MgO [Fm-3m], Tc on Mg's site, charge +2, spin 3/2, about Oh symmetry, nucleus: Mg with 6 O at 2.05 to 2.15 Å, 3.04 Å from the atom with the most spin, mean of 12 alike / r2SCAN on HSE06 geometries (remark: the isotropic part lacks core polarization) / isotropic ²⁵Mg hyperfine coupling a: -0.62 MHz / axial ²⁵Mg hyperfine coupling b (A∥ = a + 2b): -0.16 MHz